Computed values

clean W(110), surface W atom (bonded to 10 W, and to O and Cu of the adsorbate; level with the adsorbate-free surface's top heavy atom) beside the adsorbed product of the step Cu(acac)2 → Cu(acac)* + acac*, 0.88 nm⁻² coverage; r²SCAN+rVV10 (remark: the product may have lower forms); minimum bond distance r_min(W–W) 2.66 Å; length of the longest tungsten–tungsten bond 3.29 Å; tungsten–oxygen bond distance to the adsorbate 2.14 Å; tungsten–copper bond distance to the adsorbate 2.53 Å
NbC (space group Fm-3m), diffusion of interstitial Re; DFT-r2SCAN (remark: not checked against measurements); activation energy for migration in three dimensions 0.81 eV; transition-state solution energy of Re, highest saddle, vs. elemental bulk Re 9.93 eV